{"formula": "Rh4AuMg3", "sg": "P4/mmm", "xc": "PBEsol", "volume [Å³/atom]": 14.8}